Calculated properties

formula  case  theory  remark  result
Si(100)-2×1 fully covered by Br-Si-Si-Br dimers  one impact of a neutral 25 eV Kr atom, incident at 0° to the surface normal, trajectory 0.93 Å from Br (height 2.1 Å above the top) and 0.70 Å from a top-level Si, 0 K slab, depth zero at the host's highest atom and increasing inward  r2SCAN molecular dynamics  one trajectory, not a mean  kinetic energy of the impinging particle at a simulation time of 69.5 fs 6.57 eV; kinetic energy of the impinging particle at a simulation time of 106.9 fs 2.72 eV; kinetic energy of the impinging particle at a simulation time of 190.9 fs 0.49 eV; kinetic energy of the impinging particle at a simulation time of 307.9 fs 1.54 eV; kinetic energy of the impinging particle at a simulation time of 373.9 fs 1.70 eV
Si0.5Ge0.5(100)-(2×1), with one Cl on each dimer atom  one impact of a neutral 50 eV Ar atom, incident along the normal, aimed at a point 0.1 Å from the highest atom, which is Cl, on a line that passes 0.10 Å from Cl 2.0 Å above the top and 0.75 Å from Ge at the top, slab at 0 K, depths below the host's highest atom, negative above it  r2SCAN molecular dynamics  one trajectory, not a mean  kinetic energy of the impinging particle at a simulation time of 0.8 fs 50.01 eV; kinetic energy of the impinging particle at a simulation time of 5 fs 49.93 eV; kinetic energy of the impinging particle at a simulation time of 9.2 fs 48.93 eV; kinetic energy of the impinging particle at a simulation time of 13.5 fs 42.19 eV; kinetic energy of the impinging particle at a simulation time of 18.8 fs 12.84 eV; kinetic energy of the impinging particle at a simulation time of 20 fs 6.58 eV